P2S3 (P2_1/c, No. 14) / r2SCAN+D3(BJ) / lowest zone-centre optic mode frequency (negative when imaginary) 21.03 cm^-1
orthorhombic Br3CsPb (Pnma, No. 62), uniaxial strain ε = +1.2% along [100] / PBEsol / lowest zone-centre optic mode frequency (negative when imaginary) 18.46 cm^-1 / mean clamped-ion dielectric constant 4.068 / directionally averaged long-wavelength refractive index 2.017